Calculated properties

When Na on Sc's site in ScAl7N8 (Cm) (an ordered alloy) is calculated with HSE (remark: a charge may not be stable), the emission width at 300 K (electron capture at charge -1) is 0.59 eV.
When titanium at the gallium position (TiGa) in α-GaN is calculated with HSE (remark: this method missed its lab check on levels), the emission width at 300 K (hole capture at charge 0) is 0.57 eV.
We ran HSE on interstitial Cr in ferroelectric LiNbO3 (R3c) (remark: a lower state may be missing; the guest may have taken a host atom's site; this method missed its lab check on levels) and found that its emission width at 300 K (electron capture at charge +4) is 0.73 eV.
We ran DD-RSH-CAM on Br on Ge's site in zinc-blende GeSi (F-43m) (remark: a lower state may be missing; a charge may not be stable) and found that its emission width at 300 K (hole capture at charge 0) is 0.25 eV.